Simulation summary

## SrSc2In3 [P4/mmm]
DFT-PBEsol results
frequency of the lowest Γ-point optical mode (negative values denote imaginary frequencies): 69.65 1/cm

## Pb$_2$Cd$_2$S$_3$Se [#166]
DFT-r2SCAN results
E$_f$: -0.69 eV atom⁻¹

## Ta3CrMo2Co3Pt3 [P-1]
PET-OMat-S (machine-learned potential) results
B$_0$: 219 GPa

## Mg2Cd3ZnTe6 [C222]
DFT (LDA) results
computed minimum direct band gap: 1.034 eV